LDA predicts that Ga₂CuAu₂La (P3̄m1, no. 164) has a density of states within about 0.2 eV of the Fermi level of 0.547 states/eV per atom.

r²SCAN+D3(BJ) predicts that ordered GaTe₀.₂₅S₀.₇₅ (Pm, no. 6) (under +1.12% shear between [100] and [010]) has a hole mass (harmonic mean over directions) of 0.435 m_e, an energy relative to the unstrained cell of 0.353 meV/atom and a shear stress of 0.428 GPa.

r2SCAN predicts that Co₆USc₃Ge₂ (P3m1, no. 156) has a volume of 13.9 Å³/atom.

TASK predicts that GaAuS₂ (I4̄2d, no. 122) has a hole mass (harmonic mean over directions) of 0.372 m_e.

LDA predicts that Ta3N5 (Cmcm) (+6.75% shear strain between [001] and [010]) has a hole mass (harmonic mean over directions) of 0.579 m_e.

HSEsol gives V5InC2 (Immm) a calculated band gap of 0.00 eV.

vdW-DF3-opt1 gives wurtsalt ZnZrN2 (P3m1) a calculated band gap of 2.07 eV.

rev-vdW-DF2 predicts that tritin tetraoxide (Sn₃O₄) (P2₁/c, no. 14) (+0.75% uniaxial deformation along [001]) has a calculated smallest direct gap of 2.319 eV.